DFT results

Ca3LaNi8 (R3m), point defect V_Ni[0] (site 2 of 4), 36 atoms per supercell, pure elements as reference
functional: r²SCAN+rVV10
remark: doubtful: it includes the strain energy of another functional's geometry
energy of formation: 1.51 eV

Ge3Nb8Si3Ti2 (P1), point defect H_i[0], 32 atoms per supercell, pure elements as reference
functional: OFR2
remark: doubtful: it includes the strain energy of another functional's geometry
energy of formation: -0.35 eV

As7Ga8P (Pmm2), point defect V_Ga[0] (site 5 of 5), 32 atoms per supercell, pure elements as reference
functional: r²SCAN+D4
remark: doubtful: it includes the strain energy of another functional's geometry
energy of formation: 4.20 eV

Cr3Ta4 (P6/mmm), point defect V_Ta[0] (15-fold site), 28-site supercell, μ_Cr at the Cr-rich limit
functional: GGA-PBEsol
energy of formation: 4.62 eV

AgAu7In6Sn2 (Pmm2), point defect In_i[0], 32 atoms per supercell, pure elements as reference
functional: optB88-vdW
remark: doubtful: it includes the strain energy of another functional's geometry
energy of formation: 2.22 eV

Ge3La8Se5 (R-3m), point defect V_Se[0] (site 2 of 3), 32 atoms per supercell, pure elements as reference
functional: r²SCAN
energy of formation: 5.38 eV

PtRh5 (P-62m), point defect V_Pt[0], 36-site supercell, μ_Rh at the Rh-rich limit
functional: HSE
remark: doubtful: it includes the strain energy of another functional's geometry
energy of formation: 1.76 eV

Hf3MnSn2Zr3 (P31m), point defect Sn_i[0], 27 atoms per supercell, pure elements as reference
functional: PET-OMat-S (machine-learned potential)
energy of formation: 3.57 eV

Cd2OS (Cm), point defect V_O[0] (site 1 of 2), 32 atoms per supercell, pure elements as reference
functional: r²SCAN+D3(BJ)-ATM
energy of formation: 2.96 eV

perovskite CaCsH3, point defect V_H[0], 40 atoms per supercell, pure elements as reference
functional: r²SCAN
energy of formation: 1.35 eV

Cu11Sb3 (Pm), point defect V_Cu[0] (site 4 of 11), 28-site supercell, μ_Cu at the Cu-rich limit
functional: r²SCAN+SOC
remark: doubtful: it includes the strain energy of another functional's geometry
energy of formation: 0.28 eV

TaWMo6 (P4/mmm), neutral Ta-on-Mo antisite (site 3 of 3), 32-atom cell, from the pure elements
functional: GGA-PBEsol
energy of formation: -0.23 eV